Ba$_{2}$SrMg(110) surface (P4mm), slab thickness = 15.0 Å | DFT (PBEsol) | work function: 2.56 eV
WO$_{2}$ (Fm-3m) | r2SCAN+SOC | density of states within about 0.4 eV of the Fermi level: 1.246 states/eV per atom
Cs$_{2}$SrSn$_{2}$S$_{4}$ (C2/m), In incorporated on the Sn sublattice (InSn), 1 of 6 replaced | PBEsol+D3(BJ) (remark: doubtful: it includes the strain energy of another functional's geometry) | substitution energy: 0.10 eV
Ga$_{8}$P$_{5}$As$_{3}$ (P3m1), Ge incorporated on the Ga sublattice (GeGa) (site 2 of 8), 1 of 24 replaced | DFT-LDA (remark: doubtful: it includes the strain energy of another functional's geometry) | substitution energy: 1.44 eV
LaZr$_{4}$Se$_{8}$ (R-3m), Br incorporated on the Se sublattice (BrSe) (3-fold site), 1 of 16 replaced | HSE06 hybrid DFT | substitution energy: 0.36 eV
Sn$_{5}$Te$_{6}$(110) surface (C2/m), slab thickness = 6.2 Å | WC | density of states within about 0.2 eV of the Fermi level: 0.473 states/eV per atom
In$_{5}$Al (Cmmm) | r2SCAN meta-GGA | volume: 24.8 Å³/atom
Ti3Se (I-4) | BEEF-vdW | theoretical band gap: 0.00 eV